Simulation summary

- rock-salt MgO, Ti atom occupying a Mg lattice site, q = +2: r2SCAN meta-GGA diagonal element of the isotropic on-site force-constant matrix of Ti 23.2 eV/Å²